HSE06+SOC gives holes in the valence band of Bi₂YLi₃ in P-3m1 a S (600 K, doping 1e+18 cm⁻³) of -24 uV/K, a S (600 K, doping 1e+19 cm⁻³) of -22 uV/K, a S (600 K, doping 1e+20 cm⁻³) of 0 uV/K and a S (600 K, doping 1e+21 cm⁻³) of 27 uV/K. r2SCAN and HSE06 predicts that CaCuO2 in Cmcm has a static εr of 12.4. r²SCAN gives VSrTeO₆ in P-31c a max. phonon frequency of 725 cm⁻¹, a centroid of the phonon DOS of 372 cm⁻¹, a ΘD from the first moment of the phonon DOS of 713 K, a largest gap in the phonon spectrum of 19 cm⁻¹, a ZPE of 69.2 meV per atom and an isochoric specific heat capacity (298 K) of 0.462 J/g·K. HSE06+SOC gives electrons in T-YTaO4 in I41/a a S (900 K, doping 1e+18 cm⁻³) of -809 uV/K, a S (900 K, doping 1e+19 cm⁻³) of -611 uV/K, a S (900 K, doping 1e+20 cm⁻³) of -412 uV/K and a S (900 K, doping 1e+21 cm⁻³) of -214 uV/K. r2SCAN+SOC gives CB electrons in In₂Ag₂SiS₆ in Cc a S (600 K, doping 1e+18 cm⁻³) of -407 uV/K, a S (600 K, doping 1e+19 cm⁻³) of -217 uV/K and a S (600 K, doping 1e+20 cm⁻³) of -76 uV/K. r²SCAN gives Th₂PON in P3m1 (at a temperature of 300 K) a κL of 14 W/mK, a monoisotopic lattice thermal conductivity of 14 W/mK, a lattice thermal conductivity at a grain size of 100 nm of 7.3 W/mK, a phonon thermal diffusivity of 7.7 mm²/s, a ρc_v of 1.85 MJ/(m³ K) and a heat-capacity-weighted anharmonic linewidth-to-frequency ratio in percent of 1.1. r²SCAN predicts that YSeO₃F in P2₁/m has an Y-projected mean phonon frequency of 195 cm⁻¹, a Se-projected mean phonon frequency of 253 cm⁻¹, an O-projected mean phonon frequency of 425 cm⁻¹ and a F-projected mean phonon frequency of 234 cm⁻¹. r²SCAN predicts that Gd₂O₂Te in I4/mmm (remark: without LO-TO splitting) has an ω_max(Γ) of 491 cm⁻¹. r2SCAN and r2SCAN+rVV10 gives ZnMgSe₂ in P3m1 a highest polar longitudinal optical phonon frequency of 337 cm⁻¹. r²SCAN gives Ti₂Ca₃O₇ in I4/mmm a volume of 12.0 Å³/atom. r²SCAN gives the inner-shell 1s electrons of O atoms in cubic AlLaO₃ in Pm-3m (reference: IrO2, in space group 136) a binding energy relative to the valence band maximum of 528.10 eV, a shift in binding energy of -1.90 eV, an initial-state component of the XPS chemical shift of -3.75 eV and a core-hole screening contribution to the binding energy shift of 1.85 eV. r2SCAN+SOC gives CB electrons in Cs₂Te₃ in Cmc2₁ (remark: The undoped crystal's own electrons and holes change the coefficient by 10 μV/K or more up to 10¹⁹ per cm³ at 900 K, and the second set's often at heavier doping and lower temperature too. Those values hang on the gap, and on giving electrons and holes the same relaxation time. r2SCAN usually makes a gap too narrow. HSE06 gives these bands a gap of 1.08 eV) a peak relaxation-time-normalized power factor at 300 K of 6.0 ×10¹⁰ W/(m K² s), a peak relaxation-time-normalized power factor at 600 K of 15 ×10¹⁰ W/(m K² s) and a peak relaxation-time-normalized power factor at 900 K of 24 ×10¹⁰ W/(m K² s).